DFT results

Compound & Symmetry & System & Method & Remark & M$_{tot}$ per cell [μB] & Largest single-site spin moment (m$_{max}$) [μB] \\
\hline
orthorhombic AsGa$_6$P$_5$ & Pmm2 & neutral P vacancy (VP) (site 1 of 3), 24-atom cell & DFT (PBE) & doubtful & 0.442 & 0.058 \\